DFT results

compound	space group	method	result
Ag2MnI6	Fm-3m	vdW-DF2	density of electronic states g(E) within roughly 0.2 eV on either side of the Fermi level 0.430 states/eV per atom; spin polarization P close to the Fermi level 19.82 %; maximum local spin moment 3.242 μB
Sr₂Zn₄GeSi₃	P-4m2	OFR2	density of electronic states g(E) within roughly 0.2 eV on either side of the Fermi level 0.194 states/eV per atom